When Li7Mn20O40 [Cm] is calculated with r2SCAN+U, the density is 4.28 g/cm^3 and the ΔE vs. competing phases is 30 meV per atom.
When KAuO2 [Cmce] is calculated with HSE06, the calculated band gap is 3.3 eV.
We ran r2SCAN+rVV10 on ZnAgBSe3 [Pna21, orthorhombic] and found that its net magnetic moment μ is 0.0 μB/atom.
We ran r2SCAN on VAl2MnSe5 [Cm, monoclinic] and found that its mean atomic volume is 23 Å3/atom.